Simulation summary

VReBr6 (Pnnm) by r²SCAN+U+rVV10 → current spin polarization along the optimal direction 0.0 %, max. AM spin splitting 0.00 eV, mean altermagnetic band splitting 0.000 eV, energy of the lowest non-altermagnetic order relative to the lowest altermagnetic order -0.6 meV per magnetic atom